{"formula": "PtSe2 monolayer supported on a polar α-In2Se3-like In2Te3 monolayer", "case": "2×2 PtSe2 on the tetrahedral side of a √3×√3 polar layer strained to match, 30° twist, P toward PtSe2", "xc": "rev-vdW-DF2 with spin-orbit coupling", "remark": "not checked against measurements", "E_VBM referred to the vacuum level above, at Γ after zone folding into the supercell BZ [eV]": -4.752, "share of the VBM partial charge density in layer 1 from the bottom [%]": 100, "share of the VBM partial charge density in layer 2 from the bottom [%]": 0.00, "CBM vs. the upper vacuum level, at the folded-zone M point of the supercell [eV]": -4.570, "layer 1 contribution to the CBM (layers counted from the bottom) [%]": 25, "layer 2 contribution to the CBM (layers counted from the bottom) [%]": 75}
{"formula": "a bilayer of PtSSe (Se-Pt-S from the bottom) on GaS in AbbA CbA stacking", "case": "sites lettered from the bottom, anions in capitals, strained to a common lattice", "xc": "HSE06 on r2SCAN+rVV10 geometries", "remark": "not checked against measurements", "valence-band maximum (VBM) energy referenced to the upper vacuum level, at a fraction 0.03 of the path from Γ to K [eV]": -6.922, "share of the VBM partial charge density in layer 1 from the bottom [%]": 0.00, "share of the VBM partial charge density in layer 2 from the bottom [%]": 100, "lowest conduction-band energy referred to the vacuum above (at 0.46 of the way from the zone centre to M) [eV]": -4.634, "layer 1 contribution to the CBM (layers counted from the bottom) [%]": 3, "layer 2 contribution to the CBM (layers counted from the bottom) [%]": 97}
{"formula": "0°-aligned MgBr2-on-SnSe2 heterobilayer in the AbC AbC registry", "case": "stacking order: bottom → top, anions: uppercase, in-plane lattices: strained to match", "xc": "rev-vdW-DF2 with spin-orbit coupling", "remark": "not checked against measurements", "VBM at Γ relative to the vacuum level above [eV]": -5.938, "share of the VBM partial charge density in layer 1 from the bottom [%]": 100, "share of the VBM partial charge density in layer 2 from the bottom [%]": 0.00, "CB edge position (M point) vs. top vacuum level [eV]": -5.274, "layer 1 contribution to the CBM (layers counted from the bottom) [%]": 98, "layer 2 contribution to the CBM (layers counted from the bottom) [%]": 2}
{"formula": "bilayer In2S3 in the α-In2Se3 structure with oppositely polarized layers (tetrahedral sides inward, AcBbA BcCaB stacking)", "case": "-4% equibiaxial strain, bottom-up stacking notation, uppercase anions", "xc": "rev-vdW-DF2", "remark": "not checked against measurements; a layer's own planes slip at some shifts, so it may keep its form only by symmetry", "E_VBM − E_vac (top side) [eV]": -6.933, "E_C − E_vac,top [eV]": -6.058}
{"formula": "monolayer boron phosphide on a polar monolayer of α-In2Se3-type Ga2S3", "case": "2×2 on √3×√3 cells, rotated by 30°, the polar layer strained to fit, the polar layer's dipole towards boron phosphide, which lies on its fourfold side", "xc": "HSE06 on r2SCAN+rVV10 geometries", "remark": "not checked against measurements", "VBM w.r.t. upper vacuum, at K (folded supercell zone) [eV]": -5.452, "share of the VBM partial charge density in layer 1 from the bottom [%]": 2, "share of the VBM partial charge density in layer 2 from the bottom [%]": 98, "conduction band minimum relative to the vacuum above (at K in the supercell's folded zone) [eV]": -4.119, "layer 1 contribution to the CBM (layers counted from the bottom) [%]": 2, "layer 2 contribution to the CBM (layers counted from the bottom) [%]": 98}
{"formula": "ZrSSe (Se-Zr-S from the top) on SnS2 in the AbC AbC stacking", "case": "stacking order: bottom → top, anions: uppercase, in-plane lattices: strained to match", "xc": "HSE06 on r2SCAN+rVV10 geometries", "remark": "not checked against measurements", "VBM at Γ relative to the vacuum level above [eV]": -6.381, "share of the VBM partial charge density in layer 1 from the bottom [%]": 0.00, "share of the VBM partial charge density in layer 2 from the bottom [%]": 100, "CB edge position (M point) vs. top vacuum level [eV]": -5.161, "layer 1 contribution to the CBM (layers counted from the bottom) [%]": 35, "layer 2 contribution to the CBM (layers counted from the bottom) [%]": 65}
{"formula": "SeWS/SWSe bilayer of Janus WSSe in the AbA BcB configuration", "case": "at 1 GPa vertical pressure, sites listed from the bottom up, capitals for anions", "xc": "r2SCAN+rVV10", "remark": "not checked against measurements", "VBM at Γ relative to the vacuum level above [eV]": -4.703, "share of the VBM partial charge density in layer 1 from the bottom [%]": 47, "share of the VBM partial charge density in layer 2 from the bottom [%]": 53, "K-point conduction-band minimum (CBM) measured from the upper-surface vacuum level [eV]": -3.558, "layer 1 contribution to the CBM (layers counted from the bottom) [%]": 100, "layer 2 contribution to the CBM (layers counted from the bottom) [%]": 0.00}
{"formula": "Janus monolayer Sn2SeTe of SnS type with Sn–Se in the top sublayer and Sn–Te in the bottom sublayer", "case": "energy-minimized from a polar starting model", "xc": "r2SCAN+rVV10", "remark": "not checked against measurements", "minus the ionisation energy measured to the vacuum above, at 0.80 of the way from Γ to X [eV]": -4.315, "CB edge position (0.84 of the way from the zone centre to Y) vs. top vacuum level [eV]": -3.292}
{"formula": "a parallel bilayer of GaSe-type AlS on HfS2 in AbC BccB stacking", "case": "sites lettered from the bottom, anions in capitals, strained to a common lattice", "xc": "HSE06 on r2SCAN+rVV10 geometries", "remark": "not checked against measurements", "valence-band maximum (VBM) energy referenced to the upper vacuum level, at a fraction 0.30 of the path from Γ to K [eV]": -6.646, "share of the VBM partial charge density in layer 1 from the bottom [%]": 9, "share of the VBM partial charge density in layer 2 from the bottom [%]": 91, "CB edge position (M point) vs. top vacuum level [eV]": -4.989, "layer 1 contribution to the CBM (layers counted from the bottom) [%]": 100, "layer 2 contribution to the CBM (layers counted from the bottom) [%]": 0.00}
{"formula": "bilayer of BiTeBr (Te-Bi-Br from the bottom) in AbC AcB stacking", "case": "site letters run upward through the stack, cations lowercase and anions uppercase", "xc": "r2SCAN+rVV10", "remark": "not checked against measurements", "valence-band maximum (VBM) energy referenced to the upper vacuum level, at a fraction 0.24 of the path from Γ to K [eV]": -6.755, "share of the VBM partial charge density in layer 1 from the bottom [%]": 4, "share of the VBM partial charge density in layer 2 from the bottom [%]": 96, "E_CBM(Γ) − E_vac (top side) [eV]": -5.546, "layer 1 contribution to the CBM (layers counted from the bottom) [%]": 94, "layer 2 contribution to the CBM (layers counted from the bottom) [%]": 6}
{"formula": "bilayer of H-MoSeTe (Se-Mo-Te from the bottom) in AbA CbC stacking", "case": "site letters run upward through the stack, cations lowercase and anions uppercase", "xc": "rev-vdW-DF2", "remark": "not checked against measurements", "E_VBM − E_vac (top side) [eV]": -4.477, "E_C − E_vac,top [eV]": -3.655}
{"formula": "CdI2-type ZnBr2 layer stacked antiparallel on HfSe2 in the AbC AcB configuration", "case": "stacking order: bottom → top, anions: uppercase, in-plane lattices: strained to match", "xc": "r2SCAN+rVV10", "remark": "not checked against measurements", "VBM at Γ relative to the vacuum level above [eV]": -5.781, "share of the VBM partial charge density in layer 1 from the bottom [%]": 100, "share of the VBM partial charge density in layer 2 from the bottom [%]": 0.00, "CB edge position (M point) vs. top vacuum level [eV]": -4.876, "layer 1 contribution to the CBM (layers counted from the bottom) [%]": 100, "layer 2 contribution to the CBM (layers counted from the bottom) [%]": 0.00}
{"formula": "SMoSe/SeMoS bilayer of Janus MoSSe in the AbA BcB configuration", "case": "-2% equibiaxial strain, bottom-up stacking notation, uppercase anions", "xc": "HSE06 on r2SCAN+rVV10 geometries", "remark": "not checked against measurements", "valence band maximum at the K point with respect to the top-surface vacuum level [eV]": -6.385, "share of the VBM partial charge density in layer 1 from the bottom [%]": 1, "share of the VBM partial charge density in layer 2 from the bottom [%]": 99, "CB edge position (0.56 of the way from the zone centre to K) vs. top vacuum level [eV]": -4.425, "layer 1 contribution to the CBM (layers counted from the bottom) [%]": 55, "layer 2 contribution to the CBM (layers counted from the bottom) [%]": 46}
{"formula": "PtSSe (Se-Pt-S from the top) on HfS2 in the AbC AbC stacking", "case": "stacking order: bottom → top, anions: uppercase, in-plane lattices: strained to match", "xc": "optB86b-vdW", "remark": "not checked against measurements", "E_VBM − E_vac (top side) [eV]": -5.499, "E_C − E_vac,top [eV]": -4.738}
{"formula": "double-layer WSi2N4 with no interlayer rotation and AbBcBbA BcCaCcB stacking order", "case": "at 2 GPa vertical pressure, sites listed from the bottom up, capitals for anions", "xc": "rev-vdW-DF2", "remark": "not checked against measurements", "E_VBM − E_vac (top side) [eV]": -5.090, "E_C − E_vac,top [eV]": -3.259}
{"formula": "AbC BcA-stacked ZrSSe/SnSe2 heterobilayer with ZrSSe on top, ordered S-Zr-Se from the bottom", "case": "stacking order: bottom → top, anions: uppercase, in-plane lattices: strained to match", "xc": "rev-vdW-DF2", "remark": "not checked against measurements", "E_VBM − E_vac (top side) [eV]": -6.002, "E_C − E_vac,top [eV]": -5.529}
{"formula": "HfSSe stacked AbC AcB on a ZrS2 layer, its Se side down and S side up (Se-Hf-S)", "case": "stacking order: bottom → top, anions: uppercase, in-plane lattices: strained to match", "xc": "rev-vdW-DF2", "remark": "not checked against measurements", "E_VBM − E_vac (top side) [eV]": -5.882, "E_C − E_vac,top [eV]": -5.380}
{"formula": "α-In2Se3-type monolayer of GaInSe2Te with Se-Ga-Te-In-Se stacking from the bottom", "case": "geometry optimized from a polar guess, CN 4 metal at the bottom and CN 6 metal at the top", "xc": "PBEsol with spin-orbit coupling", "remark": "not checked against measurements; rough, as the gap is nearly or fully closed", "valence-band maximum (VBM) energy referenced to the upper vacuum level, at a fraction 0.15 of the path from Γ to K [eV]": -5.295, "CB edge position (0.15 of the way from the zone centre to K) vs. top vacuum level [eV]": -5.255}
{"formula": "single quintuple layer of Ga2SeTe2 in the α-In2Se3 type with Se-Ga-Te-Ga-Te atomic sheets from the bottom", "case": "geometry optimized from a polar guess, CN 4 metal at the bottom and CN 6 metal at the top", "xc": "PBEsol with spin-orbit coupling", "remark": "not checked against measurements; rough, as the gap is nearly or fully closed; another form is lower than the polar one", "top of the valence band at 0.21 of the distance from Γ to M referred to the vacuum level above [eV]": -4.771, "CB edge position (M point) vs. top vacuum level [eV]": -4.892}
{"formula": "AgSbP2Se6 (monolayer, CuInP2S6-type)", "case": "polarization down, relaxed from polar initial positions", "xc": "r2SCAN", "remark": "not checked against measurements; it has no polar well", "E_VBM − E_vac (top side) [eV]": -5.644, "E_C − E_vac,top [eV]": -4.018}
{"formula": "bilayer of GaSe-type Ga2SSe (Se-Ga-Ga-S from the bottom) on PtSe2 in AbC BaaB stacking", "case": "stacking order: bottom → top, anions: uppercase, in-plane lattices: strained to match", "xc": "rev-vdW-DF2 with spin-orbit coupling", "remark": "not checked against measurements", "valence-band maximum (VBM) energy referenced to the upper vacuum level, at a fraction 0.24 of the path from Γ to K [eV]": -5.692, "share of the VBM partial charge density in layer 1 from the bottom [%]": 69, "share of the VBM partial charge density in layer 2 from the bottom [%]": 31, "CB edge position (0.72 of the way from the zone centre to K) vs. top vacuum level [eV]": -4.643, "layer 1 contribution to the CBM (layers counted from the bottom) [%]": 98, "layer 2 contribution to the CBM (layers counted from the bottom) [%]": 2}
{"formula": "AbC BcA-stacked HfSSe/SnS2 heterobilayer with HfSSe on top, ordered S-Hf-Se from the bottom", "case": "stacking order: bottom → top, anions: uppercase, in-plane lattices: strained to match", "xc": "LDA", "remark": "not checked against measurements", "E_VBM − E_vac (top side) [eV]": -5.823, "E_C − E_vac,top [eV]": -5.509}
{"formula": "bilayer of GaSe-type GaInS2 (S-Ga-In-S from the bottom) on PtSe2 in AbC BaaB stacking", "case": "stacking order: bottom → top, anions: uppercase, in-plane lattices: strained to match", "xc": "rev-vdW-DF2 with spin-orbit coupling", "remark": "not checked against measurements", "valence-band maximum (VBM) energy referenced to the upper vacuum level, at a fraction 0.25 of the path from Γ to K [eV]": -5.957, "share of the VBM partial charge density in layer 1 from the bottom [%]": 80, "share of the VBM partial charge density in layer 2 from the bottom [%]": 20, "lowest conduction-band energy referred to the vacuum above (at 0.48 of the way from the zone centre to M) [eV]": -4.834, "layer 1 contribution to the CBM (layers counted from the bottom) [%]": 94, "layer 2 contribution to the CBM (layers counted from the bottom) [%]": 6}
{"formula": "AbC BcA-stacked PtSSe/ZrS2 heterobilayer with PtSSe on top, ordered S-Pt-Se from the bottom", "case": "stacking order: bottom → top, anions: uppercase, in-plane lattices: strained to match", "xc": "rev-vdW-DF2", "remark": "not checked against measurements", "E_VBM − E_vac (top side) [eV]": -5.596, "E_C − E_vac,top [eV]": -4.808}
{"formula": "two GaSe-type AlSe layers stacked antiparallel in the AbbA CbbC sequence", "case": "site letters run upward through the stack, cations lowercase and anions uppercase", "xc": "optB86b-vdW", "remark": "not checked against measurements", "E_VBM − E_vac (top side) [eV]": -5.748, "E_C − E_vac,top [eV]": -4.029}
{"formula": "CuGaP2S6 (monolayer, CuInP2S6-type)", "case": "P up, relaxed from a polar starting geometry", "xc": "r2SCAN", "remark": "not checked against measurements; another form is lower than the polar one", "E_VBM − E_vac (top side) [eV]": -5.966, "E_C − E_vac,top [eV]": -4.118}
{"formula": "vdW heterojunction of 1L MgCl2 on 1L PtS2 with antiparallel AbC-AcB stacking order", "case": "stacking order: bottom → top, anions: uppercase, in-plane lattices: strained to match", "xc": "optB86b-vdW", "remark": "not checked against measurements", "E_VBM − E_vac (top side) [eV]": -6.296, "E_C − E_vac,top [eV]": -4.563}
{"formula": "AbbA BccB Ga2SSe homobilayer of GaSe-type layers, sequence Se-Ga-Ga-S / S-Ga-Ga-Se from the bottom up", "case": "site letters run upward through the stack, cations lowercase and anions uppercase", "xc": "r2SCAN+rVV10", "remark": "not checked against measurements", "valence-band maximum (VBM) energy referenced to the upper vacuum level, at a fraction 0.14 of the path from Γ to K [eV]": -5.848, "share of the VBM partial charge density in layer 1 from the bottom [%]": 50, "share of the VBM partial charge density in layer 2 from the bottom [%]": 50, "CB edge position (M point) vs. top vacuum level [eV]": -3.652, "layer 1 contribution to the CBM (layers counted from the bottom) [%]": 52, "layer 2 contribution to the CBM (layers counted from the bottom) [%]": 48}
{"formula": "ZrSSe(S-Zr-Se)/GaSe in AbbA BaC stacking, ZrSSe on top and its atoms listed from the bottom", "case": "stacking order: bottom → top, anions: uppercase, in-plane lattices: strained to match", "xc": "r2SCAN+rVV10", "remark": "not checked against measurements", "valence-band maximum (VBM) energy referenced to the upper vacuum level, at a fraction 0.18 of the path from Γ to K [eV]": -6.100, "share of the VBM partial charge density in layer 1 from the bottom [%]": 89, "share of the VBM partial charge density in layer 2 from the bottom [%]": 11, "CB edge position (M point) vs. top vacuum level [eV]": -5.211, "layer 1 contribution to the CBM (layers counted from the bottom) [%]": 1, "layer 2 contribution to the CBM (layers counted from the bottom) [%]": 99}
{"formula": "CuSbP2Se6 (monolayer, CuInP2S6-type)", "case": "P up, relaxed from a polar starting geometry", "xc": "LDA", "remark": "not checked against measurements; another form is lower than the polar one", "E_VBM − E_vac (top side) [eV]": -5.359, "E_C − E_vac,top [eV]": -4.324}
{"formula": "a bilayer of ZrSSe (S-Zr-Se from the bottom) on HfSe2 in AbC AbC stacking", "case": "sites lettered from the bottom, anions in capitals, strained to a common lattice", "xc": "r2SCAN+rVV10", "remark": "not checked against measurements", "VBM at Γ relative to the vacuum level above [eV]": -5.966, "share of the VBM partial charge density in layer 1 from the bottom [%]": 99, "share of the VBM partial charge density in layer 2 from the bottom [%]": 1, "CB edge position (M point) vs. top vacuum level [eV]": -5.215, "layer 1 contribution to the CBM (layers counted from the bottom) [%]": 8, "layer 2 contribution to the CBM (layers counted from the bottom) [%]": 92}
{"formula": "bilayer GaSe (parallel, AbbA BccB stacking)", "case": "-2% equibiaxial strain, bottom-up stacking notation, uppercase anions", "xc": "rev-vdW-DF2", "remark": "not checked against measurements", "E_VBM − E_vac (top side) [eV]": -5.776, "E_C − E_vac,top [eV]": -3.958}